First-principles data

Formula	Case	Theory	Remark	d$_{min}$(Cl_ads-Ta_surf) [Å]	d$_{min}$(Hf_ads-N_surf) [Å]	Largest change in Hf-Cl bond length on adsorption [Å]
HfCl$_4$/c-TaN(100), clean surface, distorted	molecularly adsorbed at 0.65 per nm²	r2SCAN+rVV10	the thin slab distorts; the surface is metastable, as it has a lower form	2.53	2.07	0.211